Calculated properties

[GGA-PBEsol] HfZn3Ga3 (space group R-3m, no. 166): bulk elastic modulus = 89 GPa